Computed values

We ran rev-vdW-DF2 on atomic Al adsorbed on Al/Sc-terminated Al3Sc(111) precovered with 15.3 Al per nm² (2.03 nm² cell) (remark: an adsorbed state may be short-lived) and found that its minimum Al(ads)-Al(surf) bond distance is 2.60 Å.
We ran ωB97X-D3(BJ) on the transition state of the gas-phase addition MoO2(acac)2 + SiH2Cl2 → MoO(SiH2ClO)(acac)2Cl (singlet path; acac: acetylacetonate) and found that its Si-Cl distance (breaking bond) is 2.40 Å, its Mayer bond order of the breaking Si–Cl bond is 0.60, its forming Mo–Cl bond length is 2.98 Å, its forming-bond Mo-Cl Mayer BO is 0.44, its forming Si–O bond length is 1.72 Å and its forming-bond Si-O Mayer BO is 0.82.
When a vanadium dopant on a Ga site in ZB gallium arsenide (charge -1, spin 3/2, about C3v symmetry, nucleus: V with 4 As at 2.50 to 2.51 Å, part of the defect and with the most spin) is calculated with r2SCAN on HSE06 geometries (remark: not checked against measurements), the ⁵¹V nuclear quadrupole coupling constant (NQCC) is 5.55 MHz.
When gaseous SnH3 (name: tin trihydride) is calculated with binary-encounter-Bethe (BEB) theory on G0W0 levels//ωB97X-D3(BJ) (remark: not checked against measurements), the electron-impact total ionization cross section (TICS) at 70 eV is 5.76 Å², the electron-impact total ionization cross section (TICS) at 100 eV is 5.18 Å², the electron-impact total ionization cross section (TICS) at 200 eV is 3.67 Å², the electron-impact total ionization cross section (TICS) at 500 eV is 1.97 Å² and the electron-impact total ionization cross section (TICS) at 1000 eV is 1.15 Å².
We ran r2SCAN meta-GGA on an In atom (bonded to 5 O; 3.82 Å from the defect) at an O vacancy (charge +2; the missing O was bonded to 3 In and 1 Zn; nearest metals In at 2.0 Å, Zn at 2.3 Å, In at 2.4 Å, In at 2.7 Å and In at 3.5 Å) in amorphous In-Zn-O with In:Zn = 1:3 (remark: such values missed their lab check, which had only other elements; a learned potential made the glass; includes a lasting rearrangement of the glass) and found that its nuclear quadrupole interaction constant C_Q(¹¹⁵In) is 286 MHz and its asymmetry parameter η of the electric field gradient tensor is 0.43.
We ran LAK on r2SCAN geometries on an O atom (bonded to 3 In and 1 Ga; 3.18 Å from the defect) at an O vacancy (charge +2; the missing O was bonded to 3 In and 1 Ga; nearest metals In at 2.4 Å, In at 2.5 Å, Ga at 2.7 Å, In at 2.7 Å and Ga at 3.2 Å) in amorphous In-Ga oxide (In:Ga = 1:1) (remark: such values missed their lab check; a learned potential made the glass; the structure isn't a minimum in HSE06) and found that its ¹⁷O NMR quadrupolar coupling parameter C_Q is 2.90 MHz.
When a H_i-Ca_La pair in rhombohedral lanthanum aluminate (most stable geometry for each charge state) is calculated with r2SCAN meta-GGA (remark: rough, as the host's stress is far from linear; the pair may not be bound; not checked against measurements), the pressure coefficient of the energy separation from the VBM up to the (0/-2) level is 11 meV/GPa and the linear pressure coefficient of E_CBM − ε(0/-2) is -17 meV/GPa.
We ran PBE0-D3(BJ)//ωB97X-D3(BJ) on W(CH3)3F3 + Al(CH3)3 → W(CH3)4F2 + Al(CH3)2F (gas-phase ligand exchange) (remark: not checked against measurements) and found that its ΔH of reaction at 298 K is -46.2 kJ mol⁻¹.
When a Zr_Y center in cubic yttrium oxide (Ia-3) (charge 0, spin 1/2, on the Y site with 6 O at a mean 2.28 Å, about C3 symmetry, nucleus: Y with 6 O at 2.25 to 2.32 Å, 3.5 Å from the atom with the most spin, mean of 3 alike) is calculated with r2SCAN on HSE06 geometries (remark: hardly checked against measurements for such a metal; the isotropic part lacks core polarization), the A_iso(⁸⁹Y) is -3.38 MHz and the anisotropic ⁸⁹Y hyperfine parameter b (A∥ = a + 2b) is -0.09 MHz.
We ran PBEsol ΔSCF on r2SCAN+rVV10 geometries on a C atom (in C2H6In; bonded to 3 H and In; one of 2 alike) of reacted InMe3 (split into C2H6In (on O) and CH3 (on Ge)) on OH/H-terminated Ge(100)-(2×1) (one of each per dimer, all OH on the same side of the dimer row) (adsorbate coverage of 0.78 per nm²) (remark: not checked against measurements; other products may be lower) and found that its C 1s XPS chemical shift vs. gas-phase In(CH3)3 (C bonded to 3 H and In) is -0.93 eV.
When an In atom (bonded to 4 W of the surface) of reacted InCl3 (split into In (on W) and 3 × Cl (on W)) on bare W(110) (coverage 0.88 per nm²) is calculated with r2SCAN on r2SCAN+rVV10 geometries (remark: other products may be lower), the ground-state QTAIM charge of In is 0.11 e, the Q_Bader of In (final state, incl. core-hole charge) is 0.03 e and the number of electrons gained by the adsorbate on core-hole formation from Bader analysis, which overestimates the charge transfer is 1.06.
When solid Cr(C17H23)2 (C17H23 has SMILES CC(C)(C)c1c[c-](C(C)(C)C)c2ccccc12) (molecular crystal, space group P21/c, 4 formula units per primitive cell) is calculated with rev-vdW-DF2, the average chromium–carbon bond length is 2.205 Å, the shortest intermolecular C···H distance is 2.59 Å, the shortest nonbonded H...H distance between molecules is 2.13 Å and the shortest nonbonded C...C distance between molecules is 3.56 Å.
When a Ce_Zr center in ferroelectric orthorhombic zirconia is calculated with HSE06 hybrid DFT (remark: a further charge may be stable; not checked against measurements), the highest stable defect charge state is 0.00 e.
We ran r2SCAN+rVV10 on an isolated Na adatom on siloxane-terminated α-quartz SiO2(0001) (remark: this method missed its lab check on metal adatoms) and found that its adsorption energy referenced to the isolated gas-phase atom (negative if bound) is -0.182 eV.
We ran r2SCAN with semicore states on an O atom (bonded to 1 In and 3 Zn at 1.88 to 2.18 Å) in amorphous In-Ga-Zn-O (In:Ga:Zn = 5:1:6) (non-defective cell, melt-quench realization 5) (remark: such values missed their lab check; a learned potential made the glass) and found that its ¹⁷O NMR quadrupolar coupling parameter C_Q is 1.53 MHz.
When a H monomer on bare InAs(110) is calculated with r2SCAN+rVV10, the shortest adatom–As bond length at the global-minimum site is 1.51 Å, the adsorption height at the most stable site, measured from the clean surface's topmost atom is 0.73 Å, the q_Bader at the most stable adsorption site is -0.22 e and the abs(μ_spin) on the adatom (Hirshfeld, lowest site) is 0.00 μ_B.